DFT results

* W-Pt-Ni compound WPtNi2 (I-4m2, no. 119), neutral point defect W_Ni (site 2 of 2), cell size N_atoms = 36: r2SCAN meta-GGA average displacement of first-nearest-neighbor atoms away from the defect site 0.030 Å, largest atomic shift in the host crystal 0.088 Å
* Pd13Te3 (palladium telluride) (Fd-3m, no. 227): PET-OMAD-S (machine-learned potential) E_f -0.20 eV atom⁻¹
* Au-Cu-Bi compound Au5CuBi4, (110) surface slab, t ≈ 12 Å, outermost Bi atoms replaced with As: DFT (PBEsol) E_vac − EF 4.71 eV
* Nb3Si2 (P4/mbm), Ga substituting for Nb (4-fold site), 1 in 18: AM05 (remark: doubtful: it includes the strain energy of another functional's geometry) ΔE_sub 0.94 eV
* V-Rh-Ni compound VRhNi2 (P4/mmm, no. 123): DFT (PBEsol) near-Fermi-level density of states (DOS, window half-width ≈ 0.4 eV) 1.096 states/eV per atom, Voigt–Reuss–Hill shear modulus 128.4 GPa, Young's modulus (Voigt–Reuss–Hill average) 329.7 GPa, single-crystal elastic constant C11 373.1 GPa, single-crystal elastic constant C12 207.7 GPa, single-crystal elastic constant C13 189.1 GPa
* Sr-Ca-Zn-Sn compound Sr2CaZn3Sn4 (P-4m2, no. 115): MS-B86bl near-Fermi-level density of states (DOS, window half-width ≈ 0.4 eV) 0.286 states/eV per atom
* Ge9C (Imm2), (100) surface, 3.8 Å film: DFT (PBEsol) E_vac − E_VBM 4.97 eV
* ZrS2 (zirconium disulfide), 2D sheet: vdW-DF3-opt2 conduction band minimum below the vacuum level 5.49 eV
* orthorhombic MnAl6: DFT-LDA near-Fermi-level density of states (DOS, window half-width ≈ 0.4 eV) 0.334 states/eV per atom
* HgZn5S3Se3 (Pm, no. 6), neutral point defect Hg_S (next to 4 Zn), cell size N_atoms = 24: HSE06 hybrid DFT calculated largest gap near EF 1.403 eV
* Y6ZnTe3S2 (C2/m, no. 12), point defect Cl_S, on 1 of 6 sublattice sites: r2SCAN meta-GGA near-Fermi-level density of states (DOS, window half-width ≈ 0.4 eV) 0.399 states/eV per atom
* Mg-Sc compound Mg5Sc4 (I4/mmm, no. 139), neutral point defect V_Mg (next to 8 Mg and 4 Sc), 27-atom supercell, Sc-rich conditions: r2SCAN+rVV10 E_form 1.00 eV
* Pd-Pt-Cd compound Pd3PtCd2 (P4/mmm, no. 123): r2SCAN meta-GGA volume 16.2 A^3/atom
* Sr3CoZnO6 (R-3c), Al substituting for Zn, 1 in 4: r2SCAN meta-GGA lattice parameter a 9.512 Å, c 10.70 Å, average nearest-neighbor distance at the 6-coordinate dopant site 1.984 Å, change in cell volume per atom -0.790 %
* Hf2Ta5C7 (hafnium tantalum carbide) (R-3m, no. 166): r2SCAN-L near-Fermi-level density of states (DOS, window half-width ≈ 0.4 eV) 0.282 states/eV per atom
* Zr-Ti-Ga compound Zr2TiGa2 (P4/mbm, no. 127): r2SCAN meta-GGA magnetic moment per atom 0.44 μB per atom